When HfPS in P4/nmm is calculated with r2SCAN, the N(E) within ~0.2 eV of E_F is 0.258 states/eV per atom, the directionally averaged bare plasma frequency is 5.246 eV, the bare in-plane plasma frequency ω_p,ab is 6.281 eV, the bare c-axis plasma frequency ω_p,c is 1.908 eV, the ⟨ρλ⟩ (orientational average) is 15.92 10⁻¹⁶ Ω m² and the ρ_0λ within the basal plane is 11.40 10⁻¹⁶ Ω m². We ran LDA on ordered Ta₀.₅Nb₀.₅SiC₂ in P3m1 (-4.5% equibiaxial strain in (101̄0), other strain components zero) (remark: doubtful) and found that its N(E) within ~0.2 eV of E_F is 0.329 states/eV per atom. We ran LDA on Ge₂Ir₃PtSi₂ in Amm2 and found that its N(E) within ~0.2 eV of E_F is 0.514 states/eV per atom. We ran MS2 on CaGe₂NiSi in I4mm (at the lattice parameters of CaPtSiGe₂) and found that its N(E) within ~0.2 eV of E_F is 0.376 states/eV per atom. We ran WC on PbSi2CGe2 in P3m1 and found that its N(E) within ~0.2 eV of E_F is 0.057 states/eV per atom. We ran r2SCAN on AlAu₃ in P4/mmm and found that its N(E) within ~0.2 eV of E_F is 0.309 states/eV per atom, its directionally averaged bare plasma frequency is 8.352 eV, its bare in-plane plasma frequency ω_p,ab is 8.315 eV, its bare c-axis plasma frequency ω_p,c is 8.426 eV, its ⟨ρλ⟩ (orientational average) is 8.714 10⁻¹⁶ Ω m² and its ρ_0λ within the basal plane is 8.768 10⁻¹⁶ Ω m². When ordered Zr₀.₅Hf₀.₅N in P6̄m2 (at the lattice parameters of ZrMoN₂) is calculated with PBEsol, the N(E) within ~0.2 eV of E_F is 0.307 states/eV per atom and the mean Fermi speed is 5.191 10⁵ m/s. When Zr4Si2CN in P-3m1 (-2.25% biaxial strain in the (0001) plane, other dimensions held) is calculated with PBEsol, the N(E) within ~0.2 eV of E_F is 0.331 states/eV per atom, the strain energy is 18.97 meV/atom and the mean in-plane stress σ_∥ (positive = tensile) is -9.219 GPa. When As₂CsV in Fd3̄m is calculated with OFR2, the N(E) within ~0.2 eV of E_F is 0.536 states/eV per atom. We ran PBEsol on Ga₂PbTe₄ in C2/m and found that its N(E) within ~0.2 eV of E_F is 0.224 states/eV per atom, its Voigt–Reuss–Hill shear modulus is 12.21 GPa, its VRH Young's modulus is 30.80 GPa, its ν_VRH is 0.262, its polycrystalline P-wave velocity is 2.446 km s⁻¹ and its aggregate shear-wave velocity V_S is 1.390 km s⁻¹. We ran r2SCAN on HgW₃ in Pm3̄n and found that its N(E) within ~0.2 eV of E_F is 0.348 states/eV per atom. We ran rSCAN on HfInRu₂ in P4/mmm and found that its N(E) within ~0.2 eV of E_F is 0.531 states/eV per atom and its mean Fermi speed is 4.467 10⁵ m/s. We ran r2SCAN on Bi₂Sc₃Se in Immm (at the lattice parameters of Sc₃Sb₂Se) and found that its N(E) within ~0.2 eV of E_F is 0.392 states/eV per atom. When Cu2Te2S in C2/m is calculated with HSE03, the N(E) within ~0.2 eV of E_F is 0.308 states/eV per atom. We ran MGGAC on In₂PdRh in P4/mmm and found that its N(E) within ~0.2 eV of E_F is 0.466 states/eV per atom and its mean Fermi speed is 5.690 10⁵ m/s. We ran SCAN+rVV10 on Cu₃Ni in Pm3̄m and found that its N(E) within ~0.2 eV of E_F is 0.548 states/eV per atom and its mean Fermi speed is 4.732 10⁵ m/s. We ran SCAN on AgInPtSc in F4̄3m and found that its N(E) within ~0.2 eV of E_F is 0.449 states/eV per atom and its mean Fermi speed is 6.270 10⁵ m/s. When Ge₅Pb in P3m1 is calculated with PBEsol, the N(E) within ~0.2 eV of E_F is 0.127 states/eV per atom, the Voigt–Reuss–Hill shear modulus is 28.85 GPa, the VRH Young's modulus is 73.70 GPa, the second-order elastic constant C11 is 94.98 GPa, the second-order elastic constant C12 is 34.55 GPa and the second-order elastic constant C13 is 34.30 GPa. When AgCsF₅ in C2/m (at the lattice parameters of FrAgF₅) is calculated with r²SCAN+D3(BJ), the N(E) within ~0.2 eV of E_F is 0.074 states/eV per atom. We ran r2SCAN on VNiSi in Imma and found that its N(E) within ~0.2 eV of E_F is 0.748 states/eV per atom, its directionally averaged bare plasma frequency is 3.299 eV and its ⟨ρλ⟩ (orientational average) is 12.83 10⁻¹⁶ Ω m². When PtCu2 in C2/m is calculated with PBEsol, the N(E) within ~0.2 eV of E_F is 0.493 states/eV per atom. When Ag₅Sn in R32 (at the lattice parameters of Pd₅Sn) is calculated with HSE06, the N(E) within ~0.2 eV of E_F is 0.198 states/eV per atom. We ran N12 on Cd₄Se₄SnTe in R3m and found that its N(E) within ~0.2 eV of E_F is 0.135 states/eV per atom. We ran r²SCAN+SOC on BiSbSc₂ in P6₃/mmc (at a pressure of 1 GPa) and found that its N(E) within ~0.2 eV of E_F is 0.207 states/eV per atom.